Simulation summary

compound  symmetry  theory  Y–Pt nearest-neighbor distance [Å]  Y–Au nearest-neighbor distance [Å]
tetragonal Y5PtAu4  P4/mmm, tetragonal  DFT-r2SCAN  3.03  3.09